PBE0-D3(BJ) predicts that the gas-phase reaction ReCp(C2Me2)(CO)2 → ReCp(CO)2 + butyne (C2Me2: 2-butyne, butyne: 2-butyne) has a R(Re-C_LG) in the reactant, LG = leaving group of 2.185 Å, a total Wiberg-Mayer bond index to the leaving ligand of 1.00, a net Bader charge on the leaving group in the reactant of -0.22 e and an electronic dissociation energy to unrelaxed fragments of 325 kJ/mol. r2SCAN+rVV10 predicts that the reaction Mo(CO)6 → Mo(CO)5* + CO at a full inhibitor layer of (dimethylamino)trimethylsilane (bound by SiMe3(NMe2) + H* → SiC3H9* + C2H7N; 2.7 per nm²), less one molecule per cell, on amorphous Al<sub>2</sub>O<sub>3</sub> film surface with an areal OH density of 7.2/nm² (1.11 nm² of surface per supercell) (remark: one patch of a glass that a learned potential made; the slab has a lower form) has a d<sub>TS</sub>(Mo–O), reacting atoms of 2.81 Å and a d<sub>TS</sub>(Mo–C), reacting atoms of 2.80 Å. PBEsol with spin–orbit coupling + Landauer transport gives the Σ13 (320)[001] symmetric tilt grain boundary in bcc W (remark: the same calculation in r2SCAN missed its lab check) a RA of 1.31 fΩ m², a mean reflection coefficient for electrons of 50.4 % and a Landauer G/A of 0.3847 ×10¹⁵ S/m². r2SCAN+rVV10 gives the P21/c monoclinic phase of Hf<sub>0.5</sub>Zr<sub>0.5</sub>O<sub>2</sub> with Ce dopants occupying 6.25% of cation sites (epitaxially strained to the (001) plane of the polar phase at +2% biaxial strain, in its own lowest-energy orientation, single Hf<sub>15</sub>Zr<sub>15</sub>Ce<sub>2</sub>O<sub>64</sub> SQS) an effective coordination number around Ce of 6.6, an average length of bonds to Ce of 2.247 Å, an effective coordination number around Hf of 6.7, an average length of bonds to Hf of 2.128 Å, an effective coordination number around Zr of 6.7 and an average length of bonds to Zr of 2.142 Å. B2GP-PLYP-D3(BJ)//ωB97X-D3(BJ) gives the gas-phase dissociative ionization e⁻ + Co(CO)(NO)(SMe2) → Co(NO)(SMe2)⁺ + CO + 2 e⁻ (remark: not checked against measurements; a ground state's spin is unsure) a thermodynamic energy threshold E<sub>thr</sub> at 0 K of 8.25 eV. PBE0-D3(BJ)//ωB97X-D3(BJ) predicts that the gas-phase dissociative electron attachment e⁻ + GeMe3(CF3) → GeMe3⁻ + CF3 (remark: not checked against measurements) has a thermodynamic energy threshold E<sub>thr</sub> at 0 K of 2.27 eV. r2SCAN gives an In atom (bonded to 6 O; 2.65 Å from the defect) at an O vacancy holding one H (charge +1; as H on metal; the missing O was bonded to 1 In and 2 Ga; nearest metals Ga at 2.1 Å, Ga at 2.4 Å, In at 2.7 Å, Zn at 3.2 Å and Zn at 3.2 Å) in a-InGaZnO (In:Ga:Zn = 2:1:2) (remark: not checked against measurements; a learned potential made the glass; without the cell's charged background, about 0.2 eV higher per unit of positive charge; with the core hole its sign may differ) an In 1s XPS binding energy shift (initial-state approximation) referenced to the mean of all In sites in the defect-free film of 0.04 eV and an initial-state chemical shift of the In 1s XPS binding energy from the same atom's defect-free value of 0.38 eV. r2SCAN predicts that an O atom (bonded to 3 Ga; 2.86 Å from the defect) at an O vacancy (charge 0; the missing O was bonded to 2 Ga and 1 Zn; nearest metals Ga at 1.6 Å, Ga at 1.6 Å, Zn at 2.9 Å, Zn at 3.4 Å and Zn at 3.4 Å) in amorphous Ga-Zn oxide (Ga:Zn = 1:2) (remark: such values missed their lab check; a learned potential made the glass; includes a lasting rearrangement of the glass) has a ¹⁷O quadrupolar coupling constant C_Q of 5.08 MHz and a quadrupolar asymmetry parameter η<sub>Q</sub> of 0.49. PBEsol on r2SCAN geometries gives the recoil ejection of O from the surface of rearranged form of bare monoclinic HfO2(001) (T = 0 K, cell area A = 1.06 nm², outward recoil ⊥ surface, outermost O bound to 2 substrate Hf atoms) (remark: not checked against measurements) an E<sub>removal</sub> (neutral O to infinite separation, unrelaxed) of 10.01 eV. TASK on r2SCAN geometries predicts that Te-doped GaAs (F-43m, 6.9×10²⁰ cm⁻³, 3.12% of As sites substituted) (periodically repeated neutral dopants, lattice constants fixed at the undoped r2SCAN values, no SOC) (remark: not checked against measurements) has an undoped-host L-valley offset E<sub>L</sub> − E<sub>c</sub> of 0.337 eV and a doping-induced shift of the L valley relative to the conduction band edge of -0.014 eV. r2SCAN+rVV10 predicts that rutile TiO2 with 2 Ga for Ti and 1 W for Ti in 8 formula units (lowest arrangement found, stress-free, space group C2, the ideal rutile cell's axes a ≤ b) (remark: this method missed its lab check; functionals disagree on whether it's polar; the cell is polar, so this may be a frozen ferroelectric's response; undoped rutile TiO2 comes out much too soft) has a soft-mode frequency along the a axis of 56 1/cm, an ω<sub>soft</sub> (E ∥ b) of 56 1/cm, a soft phonon frequency for polarization along c of 128 1/cm, a soft-mode dielectric strength normalised to the sum over all polar phonons (E ∥ a) of 0.62, a relative contribution of the soft mode to the lattice dielectric constant along b of 0.62 and a relative weight of the soft mode in the phonon part of the permittivity (E ∥ c) of 0.31. r2SCAN-D4//ωB97X-D3(BJ) predicts that the gas-phase dissociative electron attachment e⁻ + nBuOH → CH2CH2OH + C2H5⁻ (parent molecule: 1-butanol) (remark: not checked against measurements) has a thermodynamic energy threshold E<sub>thr</sub> at 0 K of 3.76 eV. transition-state theory on ωB97M-V//r2SCAN+rVV10 gives the reaction O-H* + MoF6 → O-MoF5* + HF on amorphous Ta<sub>2</sub>O<sub>5</sub> film surface with an areal OH density of 4.7/nm² (lateral cell area 1.27 nm², under 10 Pa of gas) (remark: r2SCAN+rVV10 missed its lab check on sticking probabilities; a lower path may exist; a proton moves first, over the path's highest saddle; includes a surface proton's move; one patch of a glass that a learned potential made; other bonds change too; the slab has a lower form) an Arrhenius activation energy of the reaction from the adsorbed state at 250 °C of 0.05 eV and a log10(k/s⁻¹) from the adsorbed state at 250 °C of 12.6. r2SCAN predicts that a Ga atom (bonded to 4 O; 3.16 Å from the defect) at interstitial H (charge +1; as a hydroxyl; nearest metals Ga at 2.4 Å, Zn at 2.5 Å, Ga at 3.2 Å, In at 3.3 Å and In at 3.6 Å) in a-InGaZnO (In:Ga:Zn = 1:1:2) (remark: such values missed their lab check; a learned potential made the glass) has a ⁷¹Ga quadrupolar coupling constant C_Q of 21.5 MHz and a quadrupolar asymmetry parameter η<sub>Q</sub> of 0.51. LDA predicts that wurtzite Al<sub>0.75</sub>Sc<sub>0.25</sub>N carrying Zn on the cation sublattice at 8.33% site occupancy and O on the anion sublattice at 8.33% site occupancy (cell relaxed to zero stress, single Al<sub>32</sub>Sc<sub>12</sub>Zn<sub>4</sub>N<sub>44</sub>O<sub>4</sub> SQS, all units switched together via the layered hexagonal phase) (remark: not checked against measurements) has a ferroelectric switching energy barrier of 97.4 meV per formula unit and an energy difference between the reversed and initial states at fixed dopant positions of 22.0 meV per formula unit. r2SCAN on PBEsol geometries predicts that randomly placed interstitial O atoms in RuAl (Pm-3m) (2.8 per 100 lattice sites) has a density of states at the Fermi level of 0.72 states/(eV atom). ωB97X-D3(BJ) predicts that gaseous VCl2⁻ (quintet, anion of: vanadium dichloride) has a stockholder (Hirshfeld) charge on V of -0.10 e, a Hirshfeld (stockholder) charge of each Cl atom of -0.45 e, a Hirshfeld spin population on the V atom of 3.85 and a Hirshfeld spin population on each Cl atom of 0.07. r2SCAN with half a core hole predicts that an O atom (of a hydroxyl; neighbours Ga at 1.89 Å (which has 4 O), Ga at 1.89 Å (4 O); H at 1.005 Å; 1.0 Å from the defect) at interstitial H (charge +1; as a hydroxyl; nearest metals Ga at 2.4 Å, Zn at 2.6 Å, Ga at 2.6 Å, Ga at 3.1 Å and Zn at 3.1 Å) in InGaZnO<sub>4</sub> in the amorphous phase (remark: such values missed their lab check; a learned potential made the glass) has an O K-edge NEXAFS onset shift referenced to the same atom without the defect of 1.88 eV and an O K-edge absorption centroid shift relative to the same atom without the defect of 1.63 eV. rev-vdW-DF2 gives pseudomorphic cobalt on rhodium (110) (remark: the same calculation in r2SCAN+rVV10 missed its lab check on wetting) a formation energy per atom of monolayer 1 relative to the unstrained bulk metal (negative = wetting) of 0.02 eV, a ΔE<sub>f</sub> (ML 2) per atom vs. unstrained bulk metal of 0.31 eV, a formation energy of the first monolayer per unit area, from the bulk metal and the bare substrate of 0.03 J/m2, an E<sub>b</sub> per atom at 1 ML vs. free atoms (positive = bound) of 5.15 eV and a first-monolayer subsurface energy relative to the surface overlayer, per atom (negative if burial is favoured) of 0.16 eV. one-shot HSE06 on r2SCAN+rVV10 orbitals and geometries predicts that a free-standing (111) slab of polar orthorhombic (Pca21) Hf<sub>0.5</sub>Zr<sub>0.5</sub>O<sub>2</sub> with 8 cation layers (polar axis c, Hf and Zr in alternate planes, in-plane lattice relaxed, with areas as cut, bare) (remark: not checked against measurements; the k-mesh can miss a band edge) has an ionisation energy E<sub>I</sub> on the P+ side of 4.72 eV, an ionisation potential at the negatively polarised face of 8.01 eV, an E<sub>vac</sub> − E<sub>CBM</sub> at the positive polar face of 2.01 eV, a χ (P⁻ surface) of 5.30 eV and a computed E<sub>g</sub> (counting any surface states) of 2.71 eV. r2SCAN + T-matrix and Boltzmann transport predicts that Sb<sub>P</sub> in c-boron monophosphide (neutral point defects, number density 1·10²⁰ cm⁻³) (remark: this method missed its lab check) has a mode-averaged phonon-defect scattering rate at 1.5 THz with only the interatomic force constants (IFCs) perturbed of 0.0031 ns⁻¹, a mode-averaged phonon-defect scattering rate at 2 THz with only the interatomic force constants (IFCs) perturbed of 0.0098 ns⁻¹, a mode-averaged phonon-defect scattering rate at 3 THz with only the interatomic force constants (IFCs) perturbed of 0.055 ns⁻¹, a mode-averaged phonon-defect scattering rate at 4 THz with only the interatomic force constants (IFCs) perturbed of 0.23 ns⁻¹, a mode-averaged phonon-defect scattering rate at 6 THz with only the interatomic force constants (IFCs) perturbed of 3.4 ns⁻¹ and a mode-averaged phonon-defect scattering rate at 8 THz with only the interatomic force constants (IFCs) perturbed of 22 ns⁻¹. HSE06 on r2SCAN+rVV10 geometries gives polar orthorhombic (Pca21) Hf<sub>0.5</sub>Zr<sub>0.5</sub>O<sub>2</sub> with Ga on 6.25% of the cation sites and compensating vacancies on 1.56% of the O sites (epitaxially strained to the (111) plane of the polar phase at -1% biaxial strain, in its own lowest-energy orientation, single Hf<sub>15</sub>Zr<sub>15</sub>Ga<sub>2</sub>O<sub>63</sub> SQS) (remark: not checked against measurements) a highest occupied level relative to that of the polar Pca2_1 film, aligned at the anions of 0.00 eV and a conduction-band offset relative to the polar Pca21 film (anion-aligned) of 0.00 eV. harmonic transition-state theory on RPBE//rev-vdW-DF2 gives the elementary step CCHCO* + * → CHC* + CO* on Ru(10-15) a log₁₀ of the forward rate constant k<sub>f</sub> (s⁻¹) at 200 °C of 13.0, a log₁₀ of the forward rate constant k<sub>f</sub> (s⁻¹) at 300 °C of 13.1, a log₁₀ of the forward rate constant k<sub>f</sub> (s⁻¹) at 400 °C of 13.1 and a log10(k<sub>rev</sub>/s⁻¹) at 300 °C, per site at unit coverages of 2.9. ωB97M-V//ωB97X-D3(BJ) predicts that the gas-phase dissociative ionization e⁻ + InCl(OH2) → InCl + H2O⁺ + 2 e⁻ (remark: not checked against measurements) has a thermodynamic energy threshold E<sub>thr</sub> at 0 K of 12.84 eV. RPBE predicts that a regular In-O bond near the interface of amorphous Al2O3 on amorphous InGaZnO4 (3.3 Å into the amorphous InGaZnO4 from interface 2, total charge 0, reaction: In-O + NH3 → In-NH2 + H-O) (remark: one path at one site in one model; not checked against measurements) has an E<sub>a</sub>,fwd of 1.02 eV, a barrier height for the reverse reaction of 0.55 eV and a reaction energy, ΔE of 0.47 eV. scalar-relativistic r2SCAN gives a pair of neutral Mg and Kr atoms in vacuum (lowest-lying state found, measured from the free-atom dissociation limit) (remark: not checked against measurements) a pair potential V(r) at r = 0.2 Å of 8259.5 eV, a pair potential V(r) at r = 0.25 Å of 5179.7 eV, a pair potential V(r) at r = 0.3 Å of 3388.3 eV, a pair potential V(r) at r = 0.35 Å of 2306.0 eV, a pair potential V(r) at r = 0.4 Å of 1633.5 eV and a pair potential V(r) at r = 0.45 Å of 1200.4 eV. r2SCAN with HSE06 band edges predicts that B<sub>i</sub> in Si<sub>2</sub>CN<sub>4</sub> (silicon carbodiimide nitride) (Aea2) (chemical potentials referenced to the elemental phases) (remark: a lower state may be missing; not checked against measurements) has a formation energy with the Fermi level at midgap of 2.76 eV and a most stable charge state with the Fermi level at midgap of 0.00 e. PBE0-D3(BJ) on r2SCAN+rVV10 geometries predicts that the reaction Al-O + HF → Al-F + H-O of one molecule with one Al-O bond in amorphous Zr2Al2O7 (at one 1.74 Å bond picked for a low transition state, with the attacked Al bonded to 4 O, and the leaving O to 2 Al and 1 Zr at angles of 115° and 129° to the bond) (remark: a learned potential made the glass) has a computed Γ-point band gap of the cell before the molecule is introduced of 5.81 eV. rev-vdW-DF2 gives CH<sub>3</sub>OH coadsorbed with acac on Rh(111) (acac preadsorbed at 1.9 nm⁻²) (1.57 nm² cell, acac: acetylacetonate) (remark: this method missed its lab check on clean surfaces; the clean surface's cell may differ in width) an E<sub>ads</sub> − E<sub>ads</sub>(clean surface), positive if weaker of -0.30 eV. HSE06 gives interstitial hydrogen near the interface between SiO<sub>2</sub> and Si(110) (0.2 Å on the Si side of interface 1, coordinated by 1 Si at charge +1 and by 1 Si at charge -1) (remark: one site in one model) a total spin magnetization in charge state +1 of 0.00 μB, a shortest bond length of the H atom, to Si, charge state +1 of 1.475 Å and an atomic charge of H in the intrinsic atomic orbital basis, charge state +1 of -0.09 e. rev-vdW-DF2 gives the reaction Cu(hfac)(vtms)* → Cu(vtms)* + hfac* on Al-terminated θ-CuAl2(001) precovered with 15.9 Al per nm² (1.83 nm² cell, hfac: hexafluoroacetylacetonate, vtms: vinyltrimethylsilane, SiC5H12) (remark: the saddle has no imaginary mode on a rigid slab; the surface itself rearranges) a d<sub>TS</sub>(Cu-O), breaking bond of 2.28 Å, a total net Bader charge of the adsorbed species in the TS geometry of -2.71 e and a ZPE difference between transition state and initial state of -0.01 eV. r2SCAN + Boltzmann transport with electron-phonon scattering gives Pt5AlP (P4/mmm) (remark: this method missed its lab check) a ρ<sub>a</sub>(295 K), phonon-limited of 24.8 μΩ-cm, a c-axis phonon-limited resistivity at 295 K of 15.8 μΩ-cm, a phonon-limited resistivity 3/Tr(σ) at 295 K of 20.8 μΩ-cm and an electron mean free path λ at 295 K, from the ρλ product and the phonon-limited resistivity of 18.8 nm.